1. GeS2 (P42/nmc): DD-RSH-CAM calculated minimum direct band gap 2.947 eV
2. cubic YPdCd₄ (F4̄3m, #216): r²SCAN+SOC E_form -0.21 eV atom⁻¹